[RPBE on r2SCAN geometries] palladium silicide (space group P-62m, hexagonal), Pt dopant on a Pd site (Pt_Pd), energetically preferred site among the inequivalent ones (remark: not checked against measurements): heat of solution of platinum (references: bulk Pt and bulk Pd) = -0.12 eV
[PBEsol on r2SCAN geometries] extra Sc atom in fluorosilicate glass (SiOF) with 7% F, charge state +1, E_F at midgap, averaged over the lowest-energy site of each cell (remark: not checked against measurements; the glass is a bond-switching model): solution energy referenced to bulk Sc = -0.72 eV, solution energy relative to an isolated Sc atom = -5.25 eV
[DFT-r2SCAN] cobalt disilicide (space group Fm-3m, cubic), Hf dopant on a Si site (Hf_Si) (remark: not checked against measurements): heat of solution of hafnium (references: bulk Hf and bulk Si) = 0.71 eV
[r2SCAN+rVV10 on rescaled r2SCAN geometries] titanium aluminum nitride Ti2AlN (space group P63/mmc, hexagonal), one F atom captured by the Ti monovacancy, F adjacent to 1 Al and 2 Ti, including the cost of creating the vacancy, HF as F source with H2 as by-product, elemental reservoir for the removed Ti (remark: not checked against measurements): energy of solution ΔE_sol (ZPE not included) = 2.85 eV, solution energy with zero-point vibrational energy (ZPVE) evaluated at the r2SCAN level = 2.80 eV